Task: estimate the rev-vdW-DF2//r2SCAN+rVV10 result for the etch step Cl2(g) → Cl (held as an anion, near the surface but with no covalent bond to it) + Cl (on the site's own Si and its neighbour Si), with the surface's Si-Si (the named bond) parted (the first reaction of Cl2 near the Si-Si dimer bond of (*Si)2(*SiCl)SiCl) on (2×1)-reconstructed Si(100) carrying one Cl on every dimer atom (in-plane supercell area: 1.18 nm2) (remark: r2SCAN+rVV10 missed its lab check on barriers; another bond may react more easily).
Answer: activation barrier relative to the adsorbed state 0.55 eV, apparent activation barrier relative to the separated reactants 0.40 eV, Eb,rev 0.61 eV and overall barrier (largest rise from any state to a later one) 0.55 eV

Q: What does HSE06-D3(BJ)//r2SCAN+rVV10 with a ωB97M-V cluster correction give for the etch step (*Ge)(*GeH)(*Si)Si(OH) + HF(g) → (*Ge)(*GeH)SiF(OH) + *SiH (HF breaking the Si-Si back bond) on Si0.5Ge0.5(100), with OH on each dimer's Si and H on its Ge, on alternate sides of the row (at the Si that starts bonded to O at 1.66, Si at 2.36, Ge at 2.40 and Ge at 2.47 Å, whose 2.36 Å bond breaks, 1.22 nm² cell) (remark: r2SCAN+rVV10 missed its lab check on barriers; one random arrangement of the alloy)?
A: The activation barrier relative to the adsorbed reactants is 1.95 eV, the transition state energy ETS referenced to the free reactants is 1.27 eV and the Ea (reverse) is 2.34 eV.